DFT results

With hybrid DFT (HSE06), we obtain for the (Mg_Hf–W_Hf) defect complex in baddeleyite-type hafnium(IV) oxide a pairing energy (energy released on pairing) for Fermi energy at mid-gap of 1.14 eV and a pairing energy (energy released on pairing) for neutral defects of 4.81 eV.